Relaxed structures from a DFT study of Ag on Zn's site next to Sn on Zn's site in ZnO (P63mc)

They can include metastable forms and reference structures, such as a clean host or a free molecule. Learned potentials proposed many of the starting structures, and made any amorphous part.

A periodic cell (AgO150SnZn148, charge +1), relaxed in DD-r2SCAN (23.1% exact exchange):
300
Lattice="16.1289 0 0 -8.0644 13.968 0 0 0 15.5288" pbc="T T T"
Zn -1.625 4.68 0.006
Zn 1.615 4.681 0.009
Zn 4.856 4.679 0.005
Zn -3.211 7.428 0.006
Zn 0.007 7.454 0
Zn -1.59 10.233 0.009
Zn 8.048 10.152 0.027
Zn 0.029 13.041 0.005
Zn 6.364 13.069 0.027
Zn -0.089 1.96 0.072
Zn 3.314 1.963 0.073
Zn -4.799 10.118 0.072
Zn -3.095 13.064 0.073
O -6.398 13.068 1.787
O -0.007 1.874 2.018
O 3.249 1.877 2.018
O 6.455 1.865 1.966
O 9.675 1.864 1.954
O 12.899 1.871 1.962
O -1.611 4.66 1.973
O 1.616 4.658 1.976
O 4.842 4.657 1.972
O 8.064 4.654 1.954
O 11.289 4.656 1.965
O 3.227 7.45 1.962
O 6.454 7.447 1.957
O 9.682 7.442 1.962
O -3.222 7.45 1.973
O 0.001 7.45 1.969
O -4.833 10.232 2.018
O -1.61 10.246 1.976
O 1.613 10.245 1.962
O 4.842 10.245 1.958
O 8.078 10.223 1.998
O -3.202 13.05 2.018
O 0.002 13.039 1.972
O 3.224 13.04 1.957
O 6.44 13.059 1.998
Zn 8.066 12.107 2.516
Zn 4.865 0.947 2.634
Zn 8.071 0.935 2.587
Zn 11.284 0.935 2.575
Zn 14.493 0.948 2.615
Zn 1.622 0.959 2.588
Zn 6.458 3.729 2.587
Zn 9.675 3.724 2.579
Zn 12.9 3.731 2.586
Zn 0 3.753 2.615
Zn 3.231 3.754 2.619
Zn -1.608 6.522 2.596
Zn 1.616 6.527 2.589
Zn 4.84 6.524 2.582
Zn 8.064 6.512 2.575
Zn 11.294 6.513 2.586
Zn -3.202 9.299 2.615
Zn 0.009 9.311 2.589
Zn 3.226 9.313 2.574
Zn 6.442 9.303 2.585
Zn 9.68 9.284 2.615
Zn -4.811 12.1 2.588
Zn -1.585 12.096 2.62
Zn 1.618 12.104 2.582
Zn 4.826 12.102 2.585
O 1.617 0.914 4.55
O 11.286 0.934 4.542
O 9.676 3.724 4.547
O 4.836 6.516 4.549
O 8.065 6.514 4.542
O 3.22 9.309 4.541
O 6.449 9.31 4.549
O -4.852 12.118 4.55
O 1.609 12.105 4.549
O 4.835 12.104 4.549
O 8.091 12.121 4.501
O 4.841 0.933 4.592
O 8.063 0.932 4.555
O 14.514 0.941 4.574
O 0.003 3.731 4.575
O 3.223 3.726 4.58
O 6.451 3.723 4.555
O 12.904 3.729 4.552
O -1.612 6.519 4.562
O 1.612 6.519 4.556
O 11.294 6.517 4.552
O -3.219 9.312 4.575
O 0 9.312 4.556
O 9.684 9.306 4.574
O -1.614 12.103 4.58
Zn 8.062 10.25 5.133
Zn 6.456 13.032 5.133
Zn 0.004 1.867 5.169
Zn 3.224 1.865 5.186
Zn 6.463 1.869 5.188
Zn 9.677 1.865 5.171
Zn 12.889 1.869 5.17
Zn -1.619 4.658 5.181
Zn 1.613 4.668 5.191
Zn 4.846 4.66 5.179
Zn 8.066 4.655 5.171
Zn 11.287 4.654 5.169
Zn -3.227 7.444 5.181
Zn 6.454 7.443 5.16
Zn 9.676 7.434 5.17
Zn 0.002 7.451 5.177
Zn 3.227 7.452 5.169
Zn -4.833 10.245 5.169
Zn -1.603 10.238 5.191
Zn 1.615 10.244 5.169
Zn 4.829 10.238 5.154
Zn -6.455 13.035 5.212
Zn -3.225 13.034 5.186
Zn 0.006 13.041 5.179
Zn 3.221 13.042 5.16
O 0.006 1.866 7.141
O 9.673 1.863 7.139
O 12.89 1.868 7.134
O -1.617 4.655 7.148
O 4.839 4.651 7.146
O 8.063 4.653 7.139
O 11.286 4.654 7.136
O -3.229 7.447 7.148
O -0.001 7.449 7.145
O 3.224 7.448 7.137
O 6.451 7.433 7.124
O 9.675 7.436 7.134
O -4.832 10.247 7.141
O 1.61 10.243 7.137
O 4.828 10.237 7.116
O 8.059 10.232 7.109
O -0.004 13.04 7.146
O 3.211 13.045 7.124
O 6.439 13.038 7.109
O 3.221 1.859 7.16
O 6.451 1.862 7.154
O 1.611 4.657 7.157
O -1.613 10.242 7.157
O -6.459 13.033 7.203
O -3.231 13.034 7.16
Zn 14.504 0.938 7.722
Zn 6.435 9.296 7.719
Zn 9.677 9.299 7.722
Zn 4.817 12.099 7.719
Zn 8.013 12.077 7.713
Zn 4.844 0.935 7.765
Zn 8.068 0.933 7.765
Zn 11.284 0.931 7.76
Zn 1.606 0.96 7.763
Zn -0.006 3.732 7.765
Zn 3.227 3.733 7.763
Zn 6.455 3.727 7.765
Zn 9.676 3.724 7.758
Zn 12.895 3.726 7.76
Zn -1.613 6.519 7.76
Zn 1.613 6.524 7.763
Zn 4.836 6.518 7.754
Zn 8.061 6.514 7.76
Zn 11.287 6.512 7.76
Zn -3.223 9.303 7.765
Zn 0.005 9.31 7.763
Zn 3.222 9.31 7.756
Zn -4.817 12.086 7.763
Zn -1.605 12.103 7.763
Zn 1.611 12.104 7.754
O 4.832 0.928 9.74
O 8.06 0.931 9.734
O 11.289 0.929 9.728
O 14.514 0.956 9.685
O 0 3.725 9.737
O 3.219 3.72 9.734
O 6.449 3.721 9.734
O 9.674 3.723 9.727
O 12.9 3.728 9.726
O -1.611 6.52 9.729
O 1.61 6.517 9.731
O 4.828 6.51 9.72
O 8.061 6.519 9.728
O 11.292 6.515 9.726
O -3.226 9.312 9.737
O -0.003 9.311 9.731
O 3.215 9.306 9.723
O 6.416 9.289 9.679
O 9.698 9.299 9.685
O -1.621 12.103 9.734
O 1.6 12.101 9.72
O 4.8 12.087 9.679
O 8.011 12.075 9.709
O 1.603 0.92 9.78
O -4.854 12.103 9.781
Zn -6.505 13.006 10.044
Zn 9.678 1.862 10.346
Zn 12.897 1.865 10.348
Zn -1.622 4.659 10.34
Zn 1.611 4.662 10.347
Zn 4.839 4.658 10.341
Zn 8.065 4.657 10.346
Zn 11.286 4.654 10.343
Zn -3.228 7.441 10.34
Zn 3.225 7.449 10.342
Zn 6.441 7.443 10.344
Zn 9.676 7.444 10.348
Zn 0 7.45 10.343
Zn -1.609 10.239 10.347
Zn 1.612 10.243 10.342
Zn 4.832 10.24 10.33
Zn 8.048 10.167 10.296
Zn 0.001 13.037 10.341
Zn 3.215 13.032 10.344
Zn 6.377 13.061 10.296
Zn -0.036 1.875 10.353
Zn 3.24 1.874 10.354
Zn 6.455 1.865 10.354
Zn -4.846 10.207 10.354
Zn -3.209 13.044 10.354
O 8.08 9.904 12.203
O 6.165 13.221 12.203
O -0.007 1.886 12.334
O 3.249 1.895 12.329
O 6.445 1.859 12.327
O 9.669 1.865 12.316
O 12.869 1.919 12.314
O 4.841 4.649 12.311
O 8.062 4.648 12.316
O -1.617 4.668 12.313
O 1.611 4.66 12.322
O 11.284 4.653 12.312
O -3.218 7.441 12.313
O 3.218 7.448 12.314
O 6.424 7.395 12.308
O 9.709 7.393 12.314
O 0.001 7.45 12.314
O -4.822 10.226 12.334
O -1.61 10.24 12.322
O 1.607 10.238 12.314
O 4.832 10.24 12.305
O -3.186 13.041 12.329
O -0.005 13.043 12.311
O 3.164 13.04 12.308
Ag 7.942 12.035 12.687
Zn 8.068 0.933 12.929
Zn 11.29 0.93 12.914
Zn 14.475 0.987 12.946
Zn 1.621 1.091 12.948
Zn 6.454 3.727 12.929
Zn 9.676 3.724 12.927
Zn -0.012 3.765 12.939
Zn 3.234 3.764 12.939
Zn 12.894 3.754 12.94
Zn -1.605 6.524 12.932
Zn 1.61 6.527 12.934
Zn 4.819 6.505 12.933
Zn 8.062 6.519 12.914
Zn 11.311 6.496 12.94
Zn 9.705 9.249 12.946
Zn -3.197 9.282 12.939
Zn 0.006 9.306 12.934
Zn 3.221 9.31 12.924
Zn 6.421 9.265 12.92
Zn -4.697 12.033 12.948
Zn -1.575 12.094 12.939
Zn 1.591 12.096 12.933
Zn 4.783 12.103 12.92
Zn 4.845 0.935 12.95
O -6.254 13.151 13.168
O 4.824 0.923 14.93
O 8.06 0.927 14.905
O 11.29 0.931 14.895
O 14.523 0.948 14.924
O 6.446 3.724 14.905
O 9.677 3.725 14.901
O 12.907 3.736 14.913
O -0.003 3.761 14.911
O 3.232 3.76 14.911
O -1.602 6.525 14.903
O 1.615 6.527 14.905
O 4.832 6.523 14.905
O 8.064 6.519 14.895
O 11.302 6.517 14.913
O -3.196 9.292 14.911
O 0.008 9.31 14.905
O 3.227 9.313 14.897
O 6.441 9.301 14.9
O 9.695 9.31 14.924
O -1.58 12.094 14.911
O 1.613 12.098 14.905
O 4.824 12.103 14.9
O 1.61 1.071 15.052
O -4.719 12.034 15.052
O 8.035 12.089 15.205
Sn -6.41 13.061 15.246
Zn 6.468 1.872 15.527
Zn 9.677 1.864 15.512
Zn 12.879 1.877 15.522
Zn 8.066 4.656 15.512
Zn 11.284 4.653 15.526
Zn 6.448 7.436 15.516
Zn 9.678 7.422 15.522
Zn 3.226 7.458 15.521
Zn 1.619 10.24 15.521
Zn 4.834 10.241 15.515
Zn 3.212 13.041 15.516

A periodic cell (AgO150SnZn148, charge +2, net moment 1 μB), relaxed in r2SCAN:
300
Lattice="16.1778 0 0 -8.0889 14.0103 0 0 0 15.6339" pbc="T T T"
Zn 6.499 1.882 0.005
Zn 12.929 1.876 0.001
Zn -1.639 4.703 0.009
Zn 1.616 4.703 0.015
Zn 4.878 4.703 0.011
Zn -3.232 7.459 0.005
Zn -0.002 7.481 0
Zn 6.468 7.458 0.002
Zn -1.604 10.267 0.009
Zn 4.84 10.27 0.003
Zn 0.039 13.08 0.007
Zn 6.395 13.099 0.045
Zn -0.104 1.985 0.09
Zn 3.347 1.994 0.093
Zn -4.831 10.156 0.072
Zn 8.063 10.19 0.051
Zn -3.092 13.114 0.081
O -6.428 13.114 1.833
O -0.011 1.882 2.038
O 3.261 1.887 2.039
O 6.479 1.872 1.978
O 9.711 1.869 1.969
O 12.944 1.873 1.973
O -1.62 4.677 1.982
O 1.618 4.674 1.987
O 4.859 4.675 1.982
O 8.093 4.67 1.966
O 11.326 4.671 1.971
O -3.238 7.478 1.977
O -0.005 7.476 1.975
O 3.235 7.475 1.972
O 6.475 7.475 1.974
O 9.71 7.472 1.969
O -4.858 10.272 2.022
O -1.622 10.28 1.981
O 1.616 10.279 1.971
O 4.857 10.278 1.975
O 8.1 10.265 2.017
O -3.215 13.092 2.029
O 0.006 13.079 1.979
O 3.242 13.079 1.971
O 6.471 13.094 2.015
Zn 8.1 0.938 2.61
Zn 11.323 0.936 2.604
Zn 14.538 0.949 2.65
Zn 1.626 0.983 2.632
Zn 6.48 3.743 2.61
Zn 9.709 3.736 2.601
Zn 12.939 3.741 2.61
Zn -0.004 3.773 2.642
Zn 3.241 3.776 2.644
Zn -1.619 6.546 2.614
Zn 4.852 6.547 2.605
Zn 8.091 6.532 2.6
Zn 11.326 6.533 2.606
Zn 1.615 6.552 2.609
Zn -3.218 9.332 2.632
Zn 0.003 9.342 2.607
Zn 3.231 9.342 2.598
Zn 6.459 9.333 2.619
Zn 9.707 9.314 2.645
Zn -4.819 12.138 2.626
Zn -1.587 12.135 2.639
Zn 1.626 12.143 2.607
Zn 4.844 12.14 2.617
Zn 8.089 12.144 2.584
Zn 4.885 0.953 2.661
O 1.621 0.921 4.596
O 4.858 0.937 4.624
O 8.09 0.934 4.584
O 11.326 0.935 4.578
O 14.56 0.94 4.615
O 0.001 3.743 4.608
O 3.231 3.741 4.61
O 6.472 3.736 4.583
O 9.708 3.735 4.576
O 12.943 3.736 4.584
O -1.621 6.54 4.587
O 1.613 6.541 4.582
O 4.848 6.537 4.578
O 8.091 6.534 4.572
O 11.327 6.536 4.58
O -3.233 9.343 4.6
O -0.003 9.342 4.581
O 3.228 9.339 4.572
O 6.467 9.34 4.589
O 9.712 9.335 4.611
O -1.617 12.141 4.606
O 1.618 12.143 4.58
O 4.854 12.142 4.588
O -4.866 12.156 4.59
O 8.115 12.156 4.564
Zn 0 1.878 5.22
Zn 3.239 1.877 5.227
Zn 6.487 1.876 5.227
Zn 9.709 1.87 5.209
Zn 12.93 1.875 5.221
Zn -1.626 4.676 5.221
Zn 1.616 4.685 5.23
Zn 4.861 4.674 5.217
Zn 8.093 4.667 5.208
Zn 11.323 4.668 5.208
Zn -3.239 7.469 5.218
Zn -0.002 7.475 5.211
Zn 3.232 7.474 5.206
Zn 6.471 7.46 5.196
Zn 9.706 7.454 5.212
Zn -4.847 10.275 5.212
Zn -1.61 10.27 5.227
Zn 1.615 10.275 5.207
Zn 4.838 10.27 5.198
Zn 8.085 10.274 5.189
Zn -3.228 13.077 5.226
Zn 0.008 13.081 5.218
Zn 3.232 13.081 5.208
Zn 6.472 13.073 5.194
Zn -6.469 13.081 5.264
O 0 1.872 7.202
O 3.236 1.868 7.208
O 6.475 1.867 7.201
O 9.708 1.866 7.186
O 12.937 1.868 7.195
O -1.624 4.67 7.197
O 1.613 4.671 7.203
O 4.855 4.663 7.191
O 8.09 4.662 7.184
O 11.324 4.664 7.185
O 6.467 7.447 7.17
O -3.242 7.471 7.194
O -0.005 7.473 7.188
O 3.229 7.469 7.181
O 9.705 7.454 7.186
O -4.85 10.275 7.194
O -1.623 10.274 7.202
O 1.61 10.274 7.183
O 4.835 10.271 7.171
O 8.081 10.254 7.176
O -3.234 13.077 7.208
O 0 13.079 7.194
O 3.227 13.08 7.183
O 6.459 13.075 7.179
O -6.474 13.074 7.266
Zn 4.863 0.94 7.821
Zn 8.095 0.935 7.819
Zn 11.319 0.933 7.817
Zn 14.551 0.937 7.8
Zn 1.616 0.974 7.815
Zn -0.007 3.749 7.822
Zn 3.236 3.748 7.818
Zn 6.475 3.737 7.817
Zn 9.706 3.732 7.811
Zn 12.936 3.736 7.817
Zn -1.62 6.54 7.813
Zn 1.613 6.544 7.816
Zn 4.843 6.533 7.805
Zn 8.083 6.526 7.811
Zn 11.324 6.526 7.814
Zn -3.231 9.33 7.822
Zn 0 9.338 7.815
Zn 3.222 9.334 7.808
Zn 6.44 9.312 7.763
Zn 9.712 9.319 7.779
Zn -4.819 12.121 7.812
Zn -1.605 12.14 7.82
Zn 1.616 12.138 7.81
Zn 4.832 12.133 7.791
Zn 8.044 12.11 7.761
O 6.416 9.3 9.738
O 1.612 0.932 9.845
O 4.851 0.933 9.805
O 8.09 0.933 9.797
O 11.33 0.927 9.797
O 14.566 0.932 9.785
O -0.004 3.735 9.804
O 3.225 3.734 9.798
O 6.47 3.731 9.795
O 9.707 3.73 9.79
O 12.943 3.728 9.796
O -1.623 6.54 9.791
O 1.606 6.537 9.793
O 4.832 6.525 9.781
O 8.083 6.533 9.79
O 11.325 6.527 9.792
O -3.244 9.342 9.804
O -0.011 9.34 9.793
O 3.215 9.332 9.786
O 9.722 9.32 9.763
O -4.855 12.138 9.842
O -1.62 12.141 9.801
O 1.614 12.137 9.788
O 4.835 12.123 9.771
O 8.047 12.096 9.784
Zn -6.508 13.055 10.074
Zn 8.055 10.171 10.305
Zn -0.026 1.886 10.432
Zn 3.258 1.885 10.428
Zn 6.481 1.87 10.423
Zn 9.711 1.865 10.415
Zn 12.94 1.866 10.417
Zn -1.627 4.677 10.413
Zn 1.613 4.678 10.42
Zn 4.853 4.667 10.41
Zn 8.091 4.662 10.413
Zn 11.323 4.66 10.415
Zn 6.451 7.444 10.407
Zn 9.706 7.448 10.408
Zn -3.239 7.465 10.412
Zn -0.007 7.474 10.415
Zn 3.225 7.467 10.413
Zn -4.861 10.244 10.426
Zn -1.619 10.271 10.42
Zn 1.607 10.27 10.413
Zn 4.832 10.257 10.402
Zn -3.21 13.089 10.428
Zn 0.007 13.076 10.413
Zn 3.226 13.068 10.411
Zn 6.421 13.079 10.379
O 8.019 9.984 12.266
O 6.404 13.111 12.346
O -0.009 1.892 12.422
O 3.283 1.923 12.411
O 6.483 1.866 12.405
O 9.721 1.862 12.395
O 12.957 1.861 12.401
O -1.635 4.682 12.393
O 1.611 4.676 12.403
O 4.868 4.669 12.387
O 8.098 4.657 12.392
O 11.328 4.657 12.395
O 6.446 7.413 12.383
O 9.713 7.443 12.392
O -3.251 7.475 12.393
O -0.014 7.478 12.394
O 3.222 7.47 12.393
O -4.884 10.283 12.421
O -1.634 10.279 12.402
O 1.604 10.275 12.392
O 4.836 10.265 12.386
O -3.19 13.093 12.414
O 0.023 13.082 12.392
O 3.246 13.07 12.392
Ag 8.27 12.006 12.722
Zn 8.105 0.936 13.023
Zn 11.331 0.927 13.017
Zn 14.559 0.929 13.038
Zn 4.877 0.953 13.047
Zn 6.48 3.738 13.021
Zn 9.71 3.727 13.021
Zn 12.941 3.732 13.025
Zn -0.022 3.788 13.032
Zn 3.25 3.801 13.033
Zn -1.628 6.549 13.02
Zn 4.824 6.524 13.025
Zn 8.079 6.52 13.011
Zn 11.33 6.515 13.025
Zn 1.602 6.552 13.024
Zn -3.232 9.324 13.025
Zn -0.008 9.341 13.022
Zn 3.21 9.334 13.019
Zn 6.382 9.257 13.031
Zn 9.693 9.286 13.029
Zn -1.563 12.138 13.028
Zn 1.631 12.137 13.02
Zn 4.848 12.123 13.017
Zn 1.647 1.179 13.07
Zn -4.696 12.094 13.054
O -6.277 13.259 13.262
O 4.843 0.935 15.03
O 8.093 0.932 15.002
O 11.333 0.93 14.996
O 14.578 0.936 15.017
O 6.469 3.739 15.001
O 9.71 3.734 14.998
O 12.947 3.737 15.002
O -0.009 3.782 15.008
O 3.243 3.787 15.009
O 8.086 6.54 14.992
O 11.326 6.539 15.001
O -1.619 6.552 14.996
O 1.613 6.554 15
O 4.847 6.553 15
O -3.223 9.333 15.002
O 0.001 9.344 14.998
O 3.234 9.345 14.995
O 6.46 9.333 14.999
O 9.704 9.347 15.002
O -1.581 12.136 15.005
O 1.632 12.139 14.995
O 4.855 12.137 14.994
O -4.738 12.088 15.137
O 1.62 1.114 15.166
O 8.067 12.124 15.236
Sn -6.43 13.135 15.4
Zn 9.715 1.869 15.628
Zn 8.095 4.669 15.625
Zn 11.323 4.667 15.631
Zn 9.703 7.449 15.632
Zn 3.229 7.481 15.632
Zn 1.617 10.273 15.63
Zn 3.234 13.077 15.631

A periodic cell (AgO150SnZn148, charge +1), relaxed in r2SCAN:
300
Lattice="16.1778 0 0 -8.0889 14.0103 0 0 0 15.6339" pbc="T T T"
Zn 6.487 1.878 0.002
Zn -1.63 4.696 0.011
Zn 1.621 4.697 0.013
Zn 4.871 4.693 0.009
Zn 11.318 4.666 0.002
Zn -3.22 7.449 0.011
Zn 0.008 7.477 0.004
Zn 8.072 10.176 0.029
Zn -1.593 10.264 0.013
Zn 0.028 13.081 0.009
Zn 6.377 13.112 0.029
Zn -0.091 1.97 0.075
Zn 3.325 1.969 0.074
Zn -4.811 10.145 0.075
Zn -3.104 13.104 0.074
O -6.422 13.105 1.798
O -0.007 1.879 2.028
O 3.258 1.881 2.026
O 6.474 1.87 1.977
O 9.704 1.87 1.965
O 12.937 1.877 1.973
O -1.615 4.674 1.985
O 1.621 4.672 1.987
O 4.856 4.67 1.983
O 8.089 4.668 1.965
O 11.323 4.67 1.976
O -3.231 7.473 1.985
O 0.001 7.473 1.98
O 3.237 7.473 1.973
O 6.473 7.469 1.968
O 9.711 7.464 1.973
O -4.847 10.263 2.028
O -1.615 10.277 1.987
O 1.619 10.276 1.973
O 4.857 10.277 1.968
O 8.102 10.253 2.007
O -3.214 13.089 2.026
O 0.001 13.079 1.983
O 3.233 13.08 1.968
O 6.459 13.099 2.007
Zn 8.09 12.143 2.536
Zn 8.095 0.938 2.608
Zn 11.318 0.938 2.597
Zn 1.626 0.958 2.606
Zn 14.537 0.951 2.636
Zn 6.478 3.74 2.608
Zn 9.704 3.735 2.6
Zn 12.939 3.743 2.608
Zn 0.001 3.764 2.637
Zn 3.241 3.764 2.64
Zn -1.612 6.542 2.618
Zn 1.621 6.547 2.61
Zn 4.854 6.543 2.604
Zn 8.088 6.531 2.597
Zn 11.329 6.532 2.608
Zn -3.211 9.328 2.637
Zn 0.009 9.339 2.61
Zn 3.237 9.341 2.596
Zn 6.462 9.331 2.605
Zn 9.709 9.312 2.636
Zn -4.829 12.138 2.606
Zn -1.592 12.133 2.64
Zn 1.622 12.141 2.604
Zn 4.84 12.139 2.605
Zn 4.879 0.949 2.655
O 8.113 12.157 4.527
O 1.621 0.917 4.574
O 4.854 0.935 4.621
O 8.087 0.935 4.583
O 11.32 0.937 4.571
O 14.559 0.944 4.603
O 0.004 3.742 4.604
O 3.233 3.736 4.608
O 6.471 3.735 4.583
O 9.705 3.735 4.576
O 12.943 3.74 4.581
O -1.616 6.539 4.591
O 1.618 6.539 4.584
O 4.851 6.535 4.578
O 8.089 6.534 4.571
O 11.328 6.537 4.581
O -3.229 9.341 4.604
O 0.001 9.34 4.584
O 3.23 9.337 4.57
O 6.468 9.338 4.577
O 9.714 9.335 4.603
O -1.62 12.141 4.608
O 1.614 12.142 4.578
O 4.849 12.141 4.577
O -4.867 12.155 4.574
Zn 0.006 1.872 5.208
Zn 3.231 1.869 5.225
Zn 6.482 1.874 5.226
Zn 9.707 1.87 5.21
Zn 12.928 1.875 5.209
Zn -1.623 4.673 5.22
Zn 1.619 4.682 5.229
Zn 4.86 4.673 5.218
Zn 8.091 4.669 5.21
Zn 11.321 4.668 5.208
Zn -3.236 7.467 5.22
Zn 0.002 7.474 5.216
Zn 3.237 7.474 5.208
Zn 6.473 7.466 5.199
Zn 9.705 7.457 5.209
Zn -4.848 10.278 5.208
Zn -1.607 10.269 5.229
Zn 1.62 10.275 5.208
Zn 4.845 10.27 5.193
Zn 8.086 10.282 5.172
Zn -6.475 13.074 5.245
Zn -3.237 13.073 5.225
Zn 0.006 13.081 5.218
Zn 3.231 13.082 5.199
Zn 6.476 13.071 5.172
O 0.008 1.871 7.188
O 3.228 1.863 7.207
O 6.47 1.868 7.199
O 9.703 1.869 7.185
O 12.929 1.874 7.179
O -1.621 4.67 7.194
O 1.616 4.671 7.202
O 4.854 4.665 7.192
O 8.087 4.667 7.185
O 11.321 4.668 7.182
O -3.238 7.47 7.194
O 0 7.472 7.19
O 3.234 7.471 7.183
O 6.471 7.456 7.171
O 9.705 7.459 7.179
O -4.847 10.28 7.188
O -1.618 10.273 7.202
O 1.616 10.274 7.183
O 4.843 10.269 7.163
O 8.083 10.263 7.154
O -6.478 13.073 7.239
O -3.244 13.073 7.207
O -0.005 13.08 7.192
O 3.221 13.085 7.171
O 6.458 13.078 7.154
Zn 4.858 0.937 7.82
Zn 8.092 0.936 7.821
Zn 11.318 0.935 7.816
Zn 14.548 0.941 7.777
Zn 1.611 0.957 7.824
Zn -0.005 3.743 7.82
Zn 3.237 3.744 7.818
Zn 6.474 3.739 7.821
Zn 9.705 3.736 7.814
Zn 12.935 3.737 7.816
Zn -1.617 6.539 7.816
Zn 1.619 6.544 7.818
Zn 4.851 6.538 7.81
Zn 8.086 6.533 7.816
Zn 11.322 6.532 7.816
Zn -3.232 9.333 7.82
Zn 0.005 9.339 7.818
Zn 3.232 9.339 7.812
Zn 6.455 9.325 7.776
Zn 9.707 9.327 7.777
Zn -4.838 12.126 7.824
Zn -1.611 12.14 7.818
Zn 1.616 12.141 7.81
Zn 4.832 12.137 7.776
Zn 8.041 12.115 7.766
O 14.558 0.961 9.747
O 6.436 9.317 9.744
O 9.728 9.325 9.747
O 4.816 12.124 9.744
O 1.607 0.919 9.849
O 4.848 0.931 9.801
O 8.085 0.934 9.797
O 11.323 0.932 9.791
O 0.001 3.738 9.799
O 3.229 3.731 9.797
O 6.469 3.733 9.796
O 9.703 3.735 9.79
O 12.94 3.74 9.788
O -1.615 6.54 9.792
O 1.616 6.538 9.794
O 4.844 6.53 9.784
O 8.086 6.539 9.791
O 11.327 6.535 9.788
O -3.234 9.34 9.799
O -0.001 9.34 9.794
O 3.226 9.335 9.786
O -4.872 12.141 9.849
O -1.626 12.139 9.796
O 1.606 12.138 9.784
O 8.031 12.109 9.768
Zn -6.532 13.041 10.149
Zn -0.037 1.882 10.425
Zn 3.251 1.879 10.426
Zn 6.475 1.871 10.426
Zn 9.708 1.868 10.42
Zn 12.936 1.872 10.421
Zn -1.626 4.674 10.413
Zn 1.617 4.677 10.42
Zn 4.854 4.671 10.414
Zn 8.089 4.671 10.42
Zn 11.32 4.668 10.416
Zn -3.237 7.463 10.413
Zn 0.001 7.473 10.417
Zn 3.236 7.472 10.415
Zn 6.461 7.465 10.418
Zn 9.707 7.466 10.421
Zn -4.86 10.236 10.425
Zn 8.074 10.198 10.368
Zn -1.613 10.27 10.42
Zn 1.618 10.275 10.415
Zn 4.848 10.271 10.403
Zn -3.219 13.084 10.426
Zn 0.001 13.077 10.414
Zn 3.224 13.072 10.418
Zn 6.398 13.102 10.369
O 8.115 9.918 12.282
O 6.177 13.277 12.283
O -0.008 1.898 12.412
O 3.261 1.901 12.407
O 6.466 1.865 12.406
O 9.699 1.87 12.396
O 12.906 1.929 12.394
O -1.622 4.683 12.393
O 1.618 4.677 12.401
O 4.857 4.663 12.391
O 8.087 4.663 12.396
O 11.317 4.666 12.392
O 6.444 7.418 12.389
O 9.741 7.411 12.394
O -3.226 7.463 12.393
O 0.003 7.474 12.395
O 3.23 7.472 12.394
O -4.832 10.253 12.412
O -1.612 10.272 12.401
O 1.614 10.27 12.394
O 4.849 10.272 12.385
O -3.194 13.083 12.407
O -0.004 13.083 12.391
O 3.175 13.08 12.389
Ag 7.93 12.049 12.762
Zn 4.861 0.939 13.04
Zn 8.092 0.936 13.02
Zn 11.325 0.933 13.004
Zn 14.52 1.003 13.041
Zn 1.624 1.092 13.027
Zn 6.474 3.739 13.02
Zn 9.705 3.735 13.017
Zn -0.01 3.781 13.03
Zn 3.244 3.775 13.03
Zn 12.933 3.769 13.032
Zn -1.607 6.545 13.023
Zn 1.617 6.549 13.025
Zn 4.834 6.524 13.024
Zn 8.088 6.54 13.004
Zn 11.349 6.514 13.032
Zn -3.202 9.31 13.03
Zn 0.009 9.335 13.025
Zn 3.233 9.339 13.015
Zn 6.442 9.296 13.012
Zn 9.746 9.272 13.041
Zn -4.714 12.069 13.027
Zn -1.58 12.131 13.03
Zn 1.596 12.133 13.024
Zn 4.8 12.14 13.012
O -6.289 13.182 13.237
O 4.84 0.927 15.026
O 8.085 0.931 15.003
O 11.324 0.935 14.993
O 14.565 0.954 15.022
O 6.466 3.735 15.003
O 9.707 3.737 14.999
O 12.947 3.749 15.012
O -0.002 3.776 15.008
O 3.242 3.772 15.009
O -1.605 6.546 15.001
O 1.621 6.548 15.003
O 4.847 6.542 15.002
O 8.089 6.538 14.992
O 11.337 6.536 15.012
O -3.202 9.319 15.008
O 0.01 9.338 15.003
O 3.237 9.342 14.995
O 6.459 9.326 14.996
O 9.727 9.335 15.022
O -1.584 12.13 15.009
O 1.617 12.135 15.002
O 4.835 12.139 14.996
O 1.613 1.084 15.138
O -4.726 12.064 15.138
O 8.042 12.115 15.288
Sn -6.436 13.097 15.34
Zn 9.706 1.87 15.621
Zn 12.916 1.885 15.632
Zn 8.09 4.669 15.621
Zn 9.708 7.442 15.632
Zn 3.236 7.481 15.63
Zn 6.468 7.456 15.625
Zn 1.625 10.271 15.63
Zn 4.849 10.272 15.624
Zn 3.22 13.082 15.625
